Simulation summary

compound & space group & system & method & remark & me* [mₑ] & experiment \\
\hline
CaCl6Ni & R-3 & - & r2SCAN & - & 2.88 & - \\
vacancy-ordered double perovskite caesium hexachloroplatinate & Fm-3m & - & vdW-DF3-opt1 & - & 0.72 & - \\
Cd4O8SiSn & P2/m & external pressure of 6 GPa & r2SCAN & - & 0.21 & - \\
InGaB2N4 & P3m1 & - & LDA & - & 0.36 & - \\
CH3GeNO & Pnma & external pressure of 4 GPa & rVV10 & - & 0.74 & - \\
As2CsO8Ta & C2/m & - & r2SCAN & - & 1.02 & - \\
B8 barium monoxide & - & external pressure of 16 GPa & GLLB-SC & - & 0.48 & BaO (phase not stated) at ambient pressure: electron mass 0.59 m_e (600 K, Hall mobility) \\
AgF6Ru & P-31c & external pressure of 10 GPa & PBEsol & doubtful: the gap is so narrow that the bands may be inverted & 1.67 & - \\
CClN & Imm2 & - & TASK & - & 1.27 & - \\
Al6As7B & R3m & - & r2SCAN & - & 0.12 & - \\
orthorhombic strontium tin oxide & Pnma & +1.8% [001]/[010] shear strain & r2SCAN & - & 0.36 & - \\
K2O4PTl & Imm2 & +1.5% (001) biaxial strain & HLE17 & - & 1.06 & - \\